Compound, Symmetry, Case, Method, Remark, Result, experimental value
BiPO₄, P2₁/m, "Fe on the Bi site, growth conditions most conducive to defect formation", r2SCAN with HSE06 band edges, -, defect formation energy at the valence band maximum (q = +2) 2.55 eV; defect formation energy at the valence band maximum (q = 0) 1.55 eV; defect formation energy at the valence band maximum (q = -1) 4.29 eV; defect formation energy at the valence band maximum (q = -2) 9.15 eV; defect formation energy at the valence band maximum (q = -3) 14.64 eV, -
Nb₂CS MAX phase, P6₃/mmc, isolated Si impurity, DFT-r2SCAN, it replaces S; with a chemical potential of -2.07 eV for the replaced atom, ΔH_sol (elemental solute reference) -0.55 eV, -
ordered Hg₀.₅Zn₀.₅S, P4̄m2, "(001) slab, top layer a half layer of Hg, then S", DFT-r2SCAN, -, mean of the two principal surface stresses (tension positive) 0.0 N/m, -
cubic SrTiO3, Pm-3m, "(100) surface, ending in SrO over TiO2, from the bulk band edges", DFT-r2SCAN, -, electron affinity (EA) 1.41 eV, "SrTiO3 (perovskite, Pm-3m): electron affinity = 4.1 eV"